Calculated properties

Crystal	Symmetry	Theory	Volume per atom [A^3/atom]
cesium silver chloride (Cs2AgCl)	Cmcm, orthorhombic	r2SCAN+rVV10	42.6
AgCuBeGeTe4	I-4, tetragonal	r2SCAN+SOC	27.3
intermetallic Zr2Au4ZnAl	P-3m1, trigonal	PBEsol	18.0
ordered HgS0.25Te0.75	P3m1, trigonal	PET-OMat-S (machine-learned potential)	34.4
intermetallic Cr3MnGa2	P4mm, tetragonal	rSCAN	12.0
Ba5Sb2OS	P4/mmm	AM05	36.0
RhAsSe	Pca21, orthorhombic	r2SCAN	17.7
WScMgCaO6	Cm, monoclinic	BEEF-vdW	12.0